First-principles data

HSE06 run on CuZnGaTe3 (Cm) finished: theoretical minimum vertical gap between the valence and conduction bands = 1.10 eV, theoretical electronic band gap Eg with SOC included = 0.93 eV, volumetric mass density = 5.72 g/cm³, energy above the lowest-energy combination of other phases = 13 meV/atom
r²SCAN run on HfVO4 (001) (C2/m) finished: surface energy = 0.9 J m⁻²
r²SCAN+U run on Rb2Tl2V2O7 (P-3m1) finished: bulk modulus B = 33 GPa
r²SCAN run on ScRh2Si (021) (Cmcm) finished: E_vac − EF = 4.1 eV
r²SCAN run on W7Mo (Im-3m) finished: surface energy for the energetically favored orientation and termination = 3.14 J m⁻², WF of the most easily formed facet in its most stable termination = 4.48 eV
r²SCAN+rVV10 run on Mn3Si2Se6 (P-31c) finished: net magnetization = 0.5 μB/atom
r²SCAN+rVV10 run on In5P3Te3 (Cm) finished: volumetric mass density = 5.31 g/cm³, energy above the lowest-energy combination of other phases = 26 meV/atom, E_coh per atom = 3.20 eV/atom
HSE06 run on clinopyroxene MgGeO3, V_O^{0} defect finished: vacancy-induced change in total magnetic moment = 0.00 Bohr magnetons
RPBE run on ScHf4N5 (Immm) finished: oxygen adsorption energy calculated with the RPBE functional = -1.191 eV
r²SCAN run on ScMnSi2 (Pbam) finished: E_form of the lowest-energy stoichiometric antisite pair = 1.99 eV
r²SCAN run on Ag3TaS4 (310) (P-43m) (remark: may be polar) finished: surface energy = 0.5 J m⁻²
r²SCAN run on Th2C (0001) (R-3m) finished: surface energy = 0.7 J m⁻²
r²SCAN+rVV10 run on PbGe3Se4 (R3m) finished: volume per atom = 26 Å³/atom
r²SCAN, with HSE06's ε∞ run on NpNbO4 (C2/c) finished: highest Γ-point phonon frequency including LO–TO splitting = 785 cm-1
r²SCAN run on ScRhGe (201) (Pnma) finished: surface energy = 1.7 J m⁻²
r²SCAN run on Cs2NaInF6 (Fm-3m) finished: volumetric mass density = 4.90 g/cm³, energy above the lowest-energy combination of other phases = -42 meV/atom, E_coh per atom = 4.03 eV/atom [lab value: density = 4.87 g/cm³ (K2NaCrF6 type, X-ray density)]